DFT results

Crystal	Space group	Theory	Remark	Result	measured
Li2CdUS4	P2/m, No. 10	r2SCAN	-	electron effective mass along b 2.9 m_e; effective electron mass at 2° to the c direction 3.1 m_e; effective electron mass at 2° to the a* axis 22 m_e	-
lithium iodide	Fm-3m, No. 225	r2SCAN shifted to the HSE06 gap + SOC	-	refractive index n (λ → ∞) 2.03; optical dielectric constant 4.10; refractive index at 589 nm 2.09; Abbe number (νd) 24; E_onset (direct absorption, α = 1/μm) 5.09 eV; calculated absorption onset energy minus bandgap 0.12 eV	refractive index 1.955 (at 589 nm, 298 K), electronic permittivity 3.82 (square of refractive index, labelled sodium D line)
Ba2MnSe2F2	P-4m2, No. 115	r2SCAN	-	energy separation to the next valence band of the same spin 0.00 eV	-
Mg5Sn4Bi	P4/mmm	r2SCAN	-	tin 5s density of states at the Fermi energy per eV per tin atom 0.070; tin 5p density of states at the Fermi energy per eV per tin atom 0.46; bismuth 6s density of states at the Fermi energy per eV per bismuth atom 0.030; bismuth 6p density of states at the Fermi energy per eV per bismuth atom 0.43	-
Sc2ZrZn8	Immm, No. 71	r2SCAN	-	intraband plasma frequency 3.56 eV; Fermi velocity vF (rms) 3.94 ×10⁵ m/s; ρ0λ product 16.8 ×10⁻¹⁶ Ω m²; lowest plasma frequency ωp 2.87 eV; maximum plasma frequency 4.04 eV; product of bulk resistivity and mean free path (ρ0λ) along the optimal axis 13.4 ×10⁻¹⁶ Ω m²	-
Nb2Pd2Pt	Immm	r2SCAN	-	intraband plasma frequency 5.60 eV; Fermi velocity vF (rms) 5.39 ×10⁵ m/s; ρ0λ product 8.90 ×10⁻¹⁶ Ω m²; lowest plasma frequency ωp 3.64 eV; maximum plasma frequency 6.97 eV; product of bulk resistivity and mean free path (ρ0λ) along the optimal axis 6.16 ×10⁻¹⁶ Ω m²	-
Nb3Mo(PO4)6	R3, No. 146	r2SCAN+U	-	single-crystal elastic constant C11 130 GPa; single-crystal elastic constant C12 29.6 GPa; single-crystal elastic constant C13 46.5 GPa; single-crystal elastic constant C33 68.8 GPa; single-crystal elastic constant C44 52.4 GPa; single-crystal elastic constant C14 -12.6 GPa	-
La2Pd3AgSi4	P-4m2, No. 115	r2SCAN	-	EFG tensor eigenvalue Vzz for La 4.04 ×10²¹ V/m²; quadrupole asymmetry parameter for lanthanum 0.38; La quadrupolar coupling magnitude 20.1 MHz; position of the highest-frequency peak in the lanthanum NQR spectrum 4.25 MHz; EFG tensor eigenvalue Vzz for Ag -1.76 ×10²¹ V/m²; quadrupole asymmetry parameter for silver 0.00	-
Pu7O12	R-3, No. 148	r2SCAN+U	-	nearest-neighbour Pu–O distance 2.25 Å	-
ordered Mg0.5Zn0.5Se	Pnma, No. 62	r2SCAN+rVV10	-	avg. Bader charge (Mg) 1.65 e; avg. Bader charge (Zn) 0.86 e; avg. Bader charge (Se) -1.26 e	-
Zr2Pt3Au3	R32	r2SCAN	-	nearest-neighbour Pt–Au distance 2.64 Å; nearest-neighbour Zr–Pt distance 2.89 Å	-
Ti2RhPtCu2Al2	P-4m2	r2SCAN	-	average interband ε₂ between 800 and 2500 nm 20	-
BiSn4Te5	I4/m, No. 87	r2SCAN+rVV10	-	interband ε2 at 3 eV 12; interband ε2 at 5 eV 1.8	-
SrCa8Sb6	R-3, No. 148	r2SCAN+rVV10	-	density-of-states mass of conduction electrons 1.7 m_e; effective density of states in the conduction band at 300 K 5.6e+19 per cm³; energy distance from the lowest conduction band to the next 0.14 eV; effective mass of holes 0.51 m_e; mh* (DOS) 0.73 m_e; Nv at 300 K 1.6e+19 per cm³	-
CuPtO2	Pmmm, No. 47	r2SCAN	-	average volume per atom 11.9 Å3/atom	-
Ag2CuSb	P4/mmm, No. 123	r2SCAN	-	EFG tensor eigenvalue Vzz for Ag -1.35 ×10²¹ V/m²; quadrupole asymmetry parameter for silver 0.21; EFG tensor eigenvalue Vzz for Cu -0.61 ×10²¹ V/m²; quadrupole asymmetry parameter for copper 0.00; Cu quadrupolar coupling magnitude 3.27 MHz; position of the highest-frequency peak in the copper NQR spectrum 1.63 MHz	-
YWO4Br	P-1, No. 2	r2SCAN	-	effective mass of electrons 1.70 m_e	-
Y4ZnSb	F-43m	r2SCAN	-	electron population outside the atomic regions per formula unit 0.37	-
Pt2RhO6	C2/m, No. 12	r2SCAN+rVV10	-	Pt 5d electron count per atom (filled states) 7.6; VBM-referenced center of mass of the occupied Pt 5d partial DOS -3.85 eV; Rh 4d electron count per atom (filled states) 7.0; VBM-referenced center of mass of the occupied Rh 4d partial DOS -2.83 eV; O 2p electron count per atom (filled states) 4.8; VBM-referenced center of mass of the occupied O 2p partial DOS -4.18 eV	-
Ca2CoPtN	P4/mmm, No. 123	r2SCAN	-	average volume per atom 17.4 Å3/atom	-
PuI2Br6	C2/c	r2SCAN+rVV10	-	Pu 6d electron count per atom (filled states) 2.2; Pu 5f electron count per atom (filled states) 5.0; VBM-referenced center of mass of the occupied Pu 5f partial DOS -1.90 eV; I 5p electron count per atom (filled states) 4.8; VBM-referenced center of mass of the occupied I 5p partial DOS -1.59 eV; Br 4p electron count per atom (filled states) 5.1	-
Nb3Cl7	Cmce, No. 64	r2SCAN	-	E above hull 0.0 meV/atom; atomization energy per atom 4.38 eV per atom; ρ_calc 3.68 g/cm3	density 3.78 g/cm³
ordered Rb0.5K0.5O2	C2/m, No. 12	r2SCAN	-	hole eff. mass (3° from [10−1]) 2.5 m_e; effective hole mass parallel to b 2.9 m_e; hole eff. mass (3° from [101]) 10 m_e	-
Sc4MgIr2Cu	R-3m, No. 166	r2SCAN	-	scandium 3d density of states at the Fermi energy per eV per scandium atom 0.62; iridium 5d density of states at the Fermi energy per eV per iridium atom 0.35; copper 3d density of states at the Fermi energy per eV per copper atom 0.18	-
La2RuAgN	P4/mmm	r2SCAN	-	La 5d electron count per atom (filled states) 2.0; occupied La 5d band center relative to the Fermi level -2.35 eV; La 4f electron count per atom (filled states) 0.2; occupied La 4f band center relative to the Fermi level -2.17 eV; Ru 4d electron count per atom (filled states) 6.9; occupied Ru 4d band center relative to the Fermi level -2.41 eV	-
MnCoSi	P-62m, No. 189	r2SCAN	-	density of states at the Fermi level 0.51 per eV per atom	-
Mg7Ag2Zn2	Imm2, No. 44	r2SCAN	-	single-crystal elastic constant C44 0.3 GPa; single-crystal elastic constant C55 10.6 GPa; single-crystal elastic constant C66 31.0 GPa	-
Sr2CaP4	Fdd2	r2SCAN+rVV10	-	mean Sr Bader volume 19.0 Å³; mean Ca Bader volume 14.6 Å³; mean P Bader volume 30.0 Å³	-
Rh2O3	Pbca	r2SCAN + SOC	-	valence-band spin splitting Δv 0.00 meV; valence-band spin-splitting coefficient α 0.00 eV Å; conduction-band spin splitting 0.00 meV; conduction band spin splitting parameter αc 0.00 eV Å	-
Sm2Ni2In	Cmmm, No. 65	r2SCAN	metallic, and in good metals electrons carry most of the heat	ratio of bulk modulus to shear modulus 2.29; P-wave velocity VP 3.87 km s⁻¹; sound velocity vT (shear mode) 2.03 km s⁻¹; Debye velocity 2.27 km s⁻¹; ΘD 244 K; theoretical minimum κL 0.58 W/m-K	-
Ca3IrAl3Si2	P-62m	r2SCAN	-	mean Ca Bader volume 13.2 Å³; mean Ir Bader volume 38.9 Å³; mean Al Bader volume 11.2 Å³; mean Si Bader volume 33.0 Å³	-
C12H6O2S2	P2_1/c, No. 14	r2SCAN+rVV10	-	E above hull 330 meV/atom; atomization energy per atom 5.37 eV per atom; ρ_calc 1.70 g/cm3	-